{"formula": "CaHf3Pd12", "sg": "P4/mmm", "case": "Zr substituting for Hf (site 1 of 2), 1 in 6", "xc": "optPBE-vdW", "density of states within about 0.4 eV of the Fermi level [states/eV per atom]": 0.275}
{"formula": "C7 Hf2 Nb2 Ta3", "sg": "I4mm", "case": "B-on-C substitution (site 6 of 7), B doping level: 7.14%", "xc": "r2SCAN", "density of states within about 0.4 eV of the Fermi level [states/eV per atom]": 0.281}
{"formula": "Ga1 Pt1 Zr1", "sg": "P-62c", "xc": "HSE06", "density of states within about 0.4 eV of the Fermi level [states/eV per atom]": 0.263}
{"formula": "MgSc5Se6", "sg": "C2/m", "xc": "optPBE-vdW", "density of states within about 0.4 eV of the Fermi level [states/eV per atom]": 0.593}
{"formula": "As4 Ca1 Hf1 Y2", "sg": "P2/m", "xc": "r2SCAN+SOC", "density of states within about 0.4 eV of the Fermi level [states/eV per atom]": 0.127}
{"formula": "Co5Ge", "sg": "Cmmm", "case": "neutral Co vacancy (site 1 of 3), 36-atom cell", "xc": "r2SCAN+rVV10", "density of states within about 0.4 eV of the Fermi level [states/eV per atom]": 0.765, "spin polarisation near the Fermi level [%]": -58.20, "net spin moment of the cell [μB]": 49.84, "largest spin moment on one atom [μB]": 1.929}
{"formula": "Ga3 V1", "sg": "I4/mmm", "case": "Sn-on-Ga substitution (site 2 of 2), 1 out of 27", "xc": "HSE06", "density of states within about 0.4 eV of the Fermi level [states/eV per atom]": 0.118}
{"formula": "Sb1 Sc2 Te1", "sg": "R-3m", "case": "neutral Sb vacancy defect, simulation box of 28 atoms", "xc": "r2SCAN", "density of states within about 0.4 eV of the Fermi level [states/eV per atom]": 0.603}
{"formula": "Mo1 P4 Ta1 W2", "sg": "P-6m2", "case": "S-on-P substitution (next to 3 Ta and 3 W), 1 out of 16", "xc": "r2SCAN", "density of states within about 0.4 eV of the Fermi level [states/eV per atom]": 0.394}
{"formula": "Mo3 Sn2 V3", "sg": "R32", "case": "neutral vanadium vacancy defect, simulation box of 32 atoms", "xc": "r2SCAN+SOC", "density of states within about 0.4 eV of the Fermi level [states/eV per atom]": 0.658}
{"formula": "Cr3Si-type Nb3Rh", "case": "Sb-on-Rh substitution, 1 out of 8", "xc": "PBEsol", "density of states within about 0.4 eV of the Fermi level [states/eV per atom]": 0.916}
{"formula": "Ba2 Nb5 O9", "sg": "P4/mmm", "case": "In-on-Nb substitution (5-fold site), 1 out of 10", "xc": "HSE06", "density of states within about 0.4 eV of the Fermi level [states/eV per atom]": 0.159}
{"formula": "Ge3 Ir4 Mg1 Sr2", "sg": "P-4m2", "case": "neutral Ir vacancy defect (site 1 of 3), simulation box of 30 atoms", "xc": "r2SCAN", "density of states within about 0.4 eV of the Fermi level [states/eV per atom]": 0.414}
{"formula": "SrPt5", "sg": "P6/mmm", "case": "neutral Pt vacancy (6-fold site), 36-atom cell", "xc": "PBEsol", "density of states within about 0.4 eV of the Fermi level [states/eV per atom]": 0.706}
{"formula": "ZrZnInAl", "sg": "Pmmm", "case": "Ag substituting for In, 1 in 8", "xc": "PBEsol", "density of states within about 0.4 eV of the Fermi level [states/eV per atom]": 0.286}
{"formula": "Al2 Ti1", "sg": "C2/m", "xc": "HSE03", "density of states within about 0.4 eV of the Fermi level [states/eV per atom]": 0.364}
{"formula": "Ge4 Ni1 Pd1 Zr2", "sg": "Pm", "case": "Si-on-Ge substitution (next to 3 Ge, 2 Ni, 2 Pd and 2 Zr), 1 out of 16", "xc": "LDA", "density of states within about 0.4 eV of the Fermi level [states/eV per atom]": 0.391}
{"formula": "Ni6AgIn4Bi", "sg": "Imm2", "xc": "HSEsol", "density of states within about 0.4 eV of the Fermi level [states/eV per atom]": 0.340}
{"formula": "Fe1 Sc6 Zn5", "sg": "C2/m", "case": "Lu-on-Sc substitution (next to 1 Fe, 6 Sc and 7 Zn), 1 out of 12", "xc": "r2SCAN+rVV10+SOC", "density of states within about 0.4 eV of the Fermi level [states/eV per atom]": 0.604}
{"formula": "Hf3 Se10 Ta2", "sg": "C2/m", "xc": "rVV10", "density of states within about 0.4 eV of the Fermi level [states/eV per atom]": 0.325}
{"formula": "Zn3Cd2S3Se2", "sg": "Immm", "xc": "MS-B86bl", "density of states within about 0.4 eV of the Fermi level [states/eV per atom]": 0.189}
{"formula": "Mo1 Nb1 S2 Se2", "case": "P-on-S substitution (next to 1 Mo and 2 Nb) in a sheet, 1 out of 12", "xc": "HSEsol", "density of states within about 0.4 eV of the Fermi level [states/eV per atom]": 0.300}
{"formula": "Pt1 S1 Se1", "sg": "P3m1", "xc": "r2SCAN+rVV10", "density of states within about 0.4 eV of the Fermi level [states/eV per atom]": 0.081}
{"formula": "Cu1 La4 Zn1", "sg": "P4/mmm", "case": "neutral La-on-Zn antisite, simulation box of 24 atoms", "xc": "SG4", "density of states within about 0.4 eV of the Fermi level [states/eV per atom]": 1.360}